Computed values

According to MS1, Ba4Sr2Ca3 (C2/m) has a density of states within about 0.2 eV of the Fermi level of 1.518 states/eV per atom.
At the GGA-PBEsol level, MnFe7 (#139) shows a density of states within about 0.2 eV of the Fermi level of 0.987 states/eV per atom, a spin polarisation near the Fermi level of 44.45 %, a shear modulus (Hill average) of 112.2 GPa, a Young's modulus (Hill average) of 290.0 GPa, an elastic constant C11 of 406.3 GPa and an elastic constant C12 of 111.2 GPa.
According to mBEEF, a (100) slab of Ta3Pd (#65) (film 3.4 angstroms in thickness) has a density of states within about 0.2 eV of the Fermi level of 1.083 states/eV per atom.
According to r²SCAN, a (100) slab of Pd3InSn (#12) (film 9.7 angstroms in thickness) (remark: doubtful) has a density of states within about 0.2 eV of the Fermi level of 0.404 states/eV per atom.
According to r²SCAN, the (100) surface of CrP (I41md) (10.5 Å film) has a density of states within about 0.2 eV of the Fermi level of 0.560 states/eV per atom, a spin polarisation near the Fermi level of 1.47 % and a largest spin moment on one atom of 3.411 μB.
According to GGA-PBEsol, a (100) slab of NpNi2Ge2 (#139) (film 6.0 angstroms in thickness) (remark: not the ground state; doubtful) has a density of states within about 0.2 eV of the Fermi level of 1.965 states/eV per atom and a spin polarisation near the Fermi level of 67.07 %.
According to GGA-PBEsol, the (010) surface of UCoGe (Pnma) (4.3 Å film) has a density of states within about 0.2 eV of the Fermi level of 1.448 states/eV per atom, a spin polarisation near the Fermi level of 25.99 % and a largest spin moment on one atom of 0.496 μB.
According to r²SCAN, a (10-10) slab of Ta2Co3Sn (#194) (film 12.9 angstroms in thickness) has a density of states within about 0.2 eV of the Fermi level of 1.161 states/eV per atom.
According to HSE, a (110) slab of TaRuCoGa (#216) (film 4.3 angstroms in thickness) has a density of states within about 0.2 eV of the Fermi level of 0.298 states/eV per atom, a spin polarisation near the Fermi level of -23.49 % and a largest spin moment on one atom of 1.542 μB.
At the mTASK level, a (100) slab of Ag7Cu2 (#2) (film 9.3 angstroms in thickness) shows a density of states within about 0.2 eV of the Fermi level of 0.232 states/eV per atom.
At the HSE level, a (11-20) slab of Ti2GaN (#160) (film 7.4 angstroms in thickness) shows a density of states within about 0.2 eV of the Fermi level of 0.443 states/eV per atom.
At the r²SCAN+rVV10 level, a (010) slab of SrCuMnTe3 (#11) (film 8.3 angstroms in thickness) shows a density of states within about 0.2 eV of the Fermi level of 0.318 states/eV per atom, a spin polarisation near the Fermi level of 96.12 % and a largest spin moment on one atom of 4.241 μB.
According to WC, a (100) thin film of Pd4Au5 (roughly 8 Å in thickness, corresponding to a {110} face of the cubic parent) has a density of states within about 0.2 eV of the Fermi level of 0.925 states/eV per atom.
At the GGA-PBEsol level, a (101) slab of Ca5Pd4Ag (#123) (film 6.9 angstroms in thickness) (remark: doubtful) shows a density of states within about 0.2 eV of the Fermi level of 0.458 states/eV per atom.
According to r²SCAN+D4, a (001) slab of Cu2In (#63) (film 8.5 angstroms in thickness) has a density of states within about 0.2 eV of the Fermi level of 0.371 states/eV per atom.
At the r²SCAN+D3(BJ)-ATM level, a (100) slab of V5Al3 (#139) (film 7.3 angstroms in thickness) shows a density of states within about 0.2 eV of the Fermi level of 0.808 states/eV per atom.
At the r²SCAN level, a (010) slab of Ta2NbP (#63) (film 14.4 angstroms in thickness) shows a density of states within about 0.2 eV of the Fermi level of 0.643 states/eV per atom.
At the PBEsol+SOC level, a (11-20) slab of PtNiF2 (#166) (film 7.0 angstroms in thickness) (remark: doubtful: a missing or small moment may come from starting with too little spin, or none) shows a density of states within about 0.2 eV of the Fermi level of 0.984 states/eV per atom.
At the SOGGA level, a (10-10) film of Rh2In2Sn (about 8 Å thick (on the ordered crystal's own axes), with Pb for the outermost In) shows a density of states within about 0.2 eV of the Fermi level of 0.526 states/eV per atom.
According to HSE, a (110) film of VNi (about 9 Å thick ({100} on the underlying cubic axes), with Pd for the outermost Ni) has a density of states within about 0.2 eV of the Fermi level of 0.898 states/eV per atom.
At the r²SCAN level, a (111) slab of L12 Pu3Ga (film 7.7 angstroms in thickness) (remark: not the ground state) shows a density of states within about 0.2 eV of the Fermi level of 1.411 states/eV per atom, a spin polarisation near the Fermi level of 67.98 % and a largest spin moment on one atom of 5.688 μB.
At the GGA-PBEsol level, a (110) thin film of BaSr2Zn (film thickness ~8 Å, plane indexed on the ordered lattice, K replacing the outermost Ba atoms) shows a density of states within about 0.2 eV of the Fermi level of 1.168 states/eV per atom.
According to GGA-PBEsol, a (100) thin film of Ta2Al3 (t ≈ 9 Å, outermost Al atoms replaced with Cu) has a density of states within about 0.2 eV of the Fermi level of 0.526 states/eV per atom.
At the HISS level, a (11-20) slab of K2AlF6 (#164) (film 11.2 angstroms in thickness) (remark: doubtful: a missing or small moment may come from starting with too little spin, or none) shows a density of states within about 0.2 eV of the Fermi level of 0.468 states/eV per atom.